| compound | symmetry | system | method | remark | result |
|---|---|---|---|---|---|
| tetragonal BaAuP | I4₁md | on the lattice of BaAgP | GGA-PBEsol | - | density of states within about 0.2 eV of the Fermi level 0.081 states/eV per atom |
| rhombohedral Y₂Rh₃Cu | R3̄m | - | OFR2 | - | density of states within about 0.2 eV of the Fermi level 0.737 states/eV per atom |
| tetragonal MoPt₂Ag | P4/mmm | - | MS-B86bl | - | density of states within about 0.2 eV of the Fermi level 0.520 states/eV per atom; mean Fermi velocity 5.714 10⁵ m/s |
| tetragonal YPt₂Cu | I4/mmm | - | BEEF-vdW | - | density of states within about 0.2 eV of the Fermi level 0.315 states/eV per atom; mean Fermi velocity 6.830 10⁵ m/s |
| tetragonal MnCo₃Ga₄ | P4/mmm | +3% uniaxial strain along [001] | HISS | - | density of states within about 0.2 eV of the Fermi level 0.260 states/eV per atom; spin polarisation near the Fermi level -33.71 %; largest spin moment on one atom 4.331 μB; energy relative to the unstrained cell 3.030 meV/atom; uniaxial stress, positive in tension -1.867 GPa |
| MgPtSi | P4/nmm | on the lattice of MgNiSi | AM05 | - | density of states within about 0.2 eV of the Fermi level 0.362 states/eV per atom |
| cubic Zr₂RuPd | Fm3̄m | - | r²SCAN-L | - | density of states within about 0.2 eV of the Fermi level 0.834 states/eV per atom; mean Fermi velocity 4.280 10⁵ m/s |
| AgBaOH | P4/nmm | - | r²SCAN | - | density of states within about 0.2 eV of the Fermi level 0.091 states/eV per atom |
| orthorhombic IrAl₅ | Pmmm | +1.6% biaxial strain in the (010) plane | HISS | - | density of states within about 0.2 eV of the Fermi level 0.296 states/eV per atom; energy relative to the unstrained cell 4.685 meV/atom; mean in-plane stress, positive in tension 3.408 GPa |
| tetragonal LaAlPAs | P4̄m2 | on the lattice of InAlPAs | DFT-LDA | - | density of states within about 0.2 eV of the Fermi level 0.169 states/eV per atom |
| tetragonal Cu₃AuAl₄ | P4/mmm | on the lattice of Rh3AuAl4 | HISS+SOC | - | density of states within about 0.2 eV of the Fermi level 0.251 states/eV per atom |
| tetragonal CdPdAu₆ | I4/mmm | - | HSE | doubtful | density of states within about 0.2 eV of the Fermi level 0.279 states/eV per atom |
| tetragonal V₂PtGa | P4/mmm | - | r²SCAN+SOC | - | density of states within about 0.2 eV of the Fermi level 0.945 states/eV per atom; mean Fermi velocity 3.232 10⁵ m/s |
| BaCrF6 | R-3m | at 12 GPa | SOGGA11 | - | density of states within about 0.2 eV of the Fermi level 0.958 states/eV per atom; spin polarisation near the Fermi level 100 %; largest spin moment on one atom 1.909 μB |
| rhombohedral W₂CoIr₃ | R3̄m | - | AM05 | not the ground state | density of states within about 0.2 eV of the Fermi level 1.276 states/eV per atom; spin polarisation near the Fermi level -14.23 %; largest spin moment on one atom 0.849 μB |
| Ga4AlN2As3 | R3m | +0.5% biaxial strain in the (0001) plane | optB86b-vdW | - | density of states within about 0.2 eV of the Fermi level 0.109 states/eV per atom |